compound; system; method; shortest centre–ligand Zr–Cl bond distance [angstrom]; longest Zr–Cl distance from the central atom to a ligand [angstrom]; shortest centre–ligand Zr–C bond distance [angstrom]; longest Zr–C distance from the central atom to a ligand [angstrom]; smallest C2H4-Zr-Cl angle [degrees]; largest C2H4-Zr-Cl angle [degrees]
gaseous ZrCl4(C2H4)⁻; doublet, anion of: tetrachloro(ethylene)zirconium; ωB97X-D3(BJ); 2.423; 2.450; 2.400; 2.408; 85; 120